First-principles data

diffusion of the Al self-interstitial along the coincidence interface of Al3Sc(111) with N-terminated wurtzite AlN(000-1), matched at 4:13 surface cells, rotated by 13.9°, AlN strained by 3.2% and 3.2% | r2SCAN (remark: this method missed its lab check; an idealized interface) | ΔE_seg (reference: same defect in bulk Al3Sc, negative = segregation favored) -2.87 eV
diffusion of the pair of substitutional Si and a vacancy on Al sites along the coincidence interface of Al3Sc(111) with Ti-terminated TiN(111), matched at 1:4 surface cells, rotated by 0°, TiN strained by -3.4% and -3.4% | PBEsol (remark: the same calculation in r2SCAN missed its lab check; an idealized interface) | ΔE_seg (reference: same defect in bulk Al3Sc, negative = segregation favored) -0.25 eV
diffusion of the interstitial B along the Σ11 (113)[1-10] symmetric tilt grain boundary in L12 Al3Sc | PBEsol (remark: not checked against measurements) | ΔE_seg (reference: same defect in bulk Al3Sc, negative = segregation favored) -1.48 eV
diffusion of the pair of substitutional Ag and a vacancy on Al sites along the coincidence interface of Al3Sc(111) with O-terminated α-quartz SiO2(0001), matched at 3:4 surface cells, rotated by 30°, SiO2 strained by 1.7% and 1.7% | r2SCAN (remark: this method missed its lab check; an idealized interface; a lower structure may exist) | ΔE_seg (reference: same defect in bulk Al3Sc, negative = segregation favored) -1.83 eV